formula  space group  case  method  result
RuZrN₂(112̄0)  #166  slab thickness = 8.3 Å  DFT (PBE)  E_surf 2.8 J m⁻²
Ge₃Si  #156  -  HSE06 hybrid DFT  calculated VBM–CBM gap 0.5 eV